Computed values

With PBEsol with a finer k-mesh on r2SCAN+rVV10 geometries, we obtain for a hexagonal wurtzite Al0.67Sc0.33N(0001) slab between the Ti-terminated (111) surfaces of two TiN electrodes shorted together (8 cation planes thick, ordered alloy with zigzag chains of the rarer cation, rock-salt TiN strained to fit the film, single domain, with Y in place of all the outermost cations at its top interface, at the bottom electrode) (remark: the same calculation in r2SCAN+rVV10 missed its lab check; the electrode is strained by up to 5.6%; an interface reacted; carriers spilled into the film in r2SCAN+rVV10, so barriers and fields reflect a pinned band edge, not the interface; includes any change in the interface's bonding) a Δφ_Bn on switching P from pointing toward the electrode to pointing away from it of -1.08 eV.
Calculations on the dissociation of Ta(CH3)3Cl2* into Ta(CH3)2Cl2* and CH3* on the Al-terminated Al3Ta(110) slab precovered by CH3CH(CH2)CH3 at 3.6 per nm² (slab cell with a surface area of 1.4 nm²) with optB88-vdW//rev-vdW-DF2 (remark: the same calculation in rev-vdW-DF2 missed its lab check on clean surfaces' barriers; it binds differently on the clean surface; DFT didn't follow the whole path; the clean surface's value is doubtful) yield a coverage-induced shift of the transition-state energy from its clean-surface value, both relative to the gas phase of 0.76 eV.
With r2SCAN meta-GGA, we obtain for an In atom (bonded to 5 O; 2.86 Å from the defect) at interstitial H (charge +1; as a hydroxyl; nearest metals Ga at 2.2 Å, Ga at 2.4 Å, Ga at 2.5 Å, In at 2.9 Å and Ga at 3.3 Å) in a-In-Ga-O (cation ratio In:Ga = 1:2) (remark: such values missed their lab check, which had only other elements; a learned potential made the glass) a ¹¹⁵In C_Q of 132 MHz and an EFG asymmetry parameter η of 0.77.
With r2SCAN meta-GGA, we obtain for an O atom (bonded to 3 Ga; 3.81 Å from the defect) at an O vacancy holding two H (charge +2; as one H on metal and a hydroxyl; the missing O was bonded to 1 In and 2 Ga; nearest metals Ga at 1.8 Å, Ga at 1.9 Å, In at 2.3 Å, Ga at 3.1 Å and Ga at 3.3 Å) in a-In-Ga-O (cation ratio In:Ga = 1:5) (remark: not checked against measurements; a learned potential made the glass; without the cell's charged background, about 0.2 eV higher per unit of positive charge; with the core hole its sign may differ) an initial-state O 1s core-level shift (CLS) from the mean O binding energy in the defect-free film of 0.42 eV and a ΔE_B(O 1s, initial state) with respect to the same site in the defect-free cell of 0.18 eV.
Calculations on aqueous [V(C6H5O7)(H2O)3] (octahedral, triplet, ligand bound by 1 alcohol O and 2 carboxyl O, protonated at carboxyl O; ligand, in any protonation state: citrate) with B3LYP-D4/C-PCM with no outer waters yield a bond length r(O-H) at the H bearing the most positive charge of 0.972 angstrom, a zero-point energy (ZPE) of 506.5 kJ/mol and a vanadium coordination number (CN) of 6.
Calculations on titanium occupying aluminum sites at a Σ7 (321)/[-111] symmetrical tilt boundary in NiAl with the CsCl structure (GB solute coverage = 1.09 atoms nm⁻²) with r2SCAN + Landauer transport (remark: this method missed its lab check on pure metals' clean boundaries; may not be converged) yield an increase in resistance-area product over the clean boundary of 0.153 fΩ m², an area-normalized resistance of 0.892 fΩ m², a mean electron reflection probability of 48.2 % and a Landauer conductance per unit cross-sectional area of 0.5403 ×10¹⁵ S/m².
Calculations on the etch step SF6(g) → 3 F (each on 1 Ni) + SF3 (near the surface, with no covalent bond to it), where the SF3 is held as a cation (SF6 breaking its S-F bond) on bare Ni(111) (0.83 nm² cell) with r2SCAN+rVV10 yield a fluorine-sulfur distance in the transition-state geometry, for the bond that breaks of 1.71 angstrom and a lower bound on the imaginary frequency of the transition state of 430 cm⁻¹.
With r2SCAN+rVV10, we obtain for a shorted capacitor of polar (Pca21) HfO2 (001) between Mo(110) electrodes (8 cation planes thick, bcc Mo strained to fit the film, abrupt single-domain model, polarization counted from cubic fluorite, with 1/2 O removed and 1/2 N added for each outermost cation at its top interface, polarized toward the top interface, at the interface that the polarization points away from) (remark: not checked against measurements) an O(film)–Mo(electrode) contacts per unit interface area of 19.1 per nm², a minimum distance between O in the film and Mo in the electrode of 2.07 angstrom, an average O–Mo contact length (O in the film, Mo in the electrode) of 2.19 angstrom, a Hf(film)–Mo(electrode) contacts per unit interface area of 28.0 per nm², a minimum distance between Hf in the film and Mo in the electrode of 2.91 angstrom and an average Hf–Mo contact length (Hf in the film, Mo in the electrode) of 3.42 angstrom.
Calculations on an Al atom (in AlCl2; bonded to 2 Cl, and to Si of the surface) of the adsorbed product of the step Si-H* + AlCl3 → Si-AlCl2* + HCl on dimerized (100) surface of Si0.5Ge0.5 with (2×1) periodicity and one hydrogen atom adsorbed on each dimer atom (surface coverage 0.82 nm⁻²) with r2SCAN ΔSCF on r2SCAN+rVV10 geometries (remark: not checked against measurements; one random arrangement of the alloy; the product may have lower forms) yield a ΔBE(Al 2p3/2) vs. gas-phase AlCl3 (reference Al bonded to 3 Cl) of -3.35 eV, an initial-state term of ΔE_B(Al 2p3/2) relative to Al attached to 3 Cl in AlCl3 gas of -0.96 eV and an Al 2p3/2 BE shift due to final-state effects, referenced to Al with 3 bonded Cl neighbors in AlCl3 vapor of -2.39 eV.
Calculations on a 6-atom gold cluster supported on monolayer SnS2 in the 1T phase (lowest-energy 3D or upright configuration) with r2SCAN+rVV10 yield a shortest Au-Au bond length in the cluster of 2.63 angstrom, a nearest-neighbor distance to a surface S atom of 2.32 angstrom, a Bader charge transfer from the cluster to the support (positive when the cluster loses electrons) of 0.51 e, a net spin magnetization of the cluster by Hirshfeld partitioning of 0.0 μB and an energy to detach the cluster from the support with its shape held frozen (positive if bound) of 4.58 eV.
Calculations on the reaction O-Zr(C5H5)(NMe2)2* + H2O → O-Zr(C5H5)(NMe2)(OH)* + HNMe2 (co-reactant's ligand exchange; following O-H* + ZrCp(NMe2)3 → O-Zr(C5H5)(NMe2)2* + HNMe2; the grafted Zr is bonded to two O of the surface) on hydroxylated m-HfO2(-111) with 2.3 terminal and 2.3 bridging OH groups per nm² (in-plane supercell area 1.31 nm²) with RPBE//r2SCAN+rVV10 (remark: not checked against measurements) yield an adsorption energy before reaction, E(adsorbed) − E(separated) of -0.60 eV, a reaction energy with both reactants and products at infinite separation of -1.74 eV and an E_rxn with the gaseous product still adsorbed, relative to the separated reactants of 0.43 eV.
With rev-vdW-DF2, we obtain for the band of the skeletal bend at SiH2 bonded to N and O (mixed with the skeletal bend at N bonded to two C and Si; N-Si stretch of SiH2 bonded to N and O; one mode per cell) at the reacting site before the step O-H* + O-SiH2(NEt2)* → (O)2SiH2* + HNEt2 (earlier: SiH2(NEt2)2 binds at O-H and loses NEt2 as HNEt2) on amorphous InGaZnO4 slab bearing 6.9 OH per square nanometer of surface (1.2 nm² per periodic cell) (remark: not checked against measurements; one small patch, and a learned potential made the glass) an I_IR per cell (E ⊥ surface) of 0.3 km/mol.